tetragonal Ag2MnSnS4 (space group I-4, No. 82), aluminum replacing tin (Al_Sn), 1 in every 4 substituted by optPBE-vdW (remark: doubtful) => M_tot per cell 0.001 μB, largest on-site spin moment 4.045 μB
Mg2Zn6S7Se (space group Cm), neutral Mg vacancy (site 2 of 2), 32-atom cell by GGA-PBEsol (remark: doubtful: the moment doesn't fit the electron count, so bands are partly filled on this k-mesh) => M_tot per cell 1.561 μB, largest on-site spin moment 0.297 μB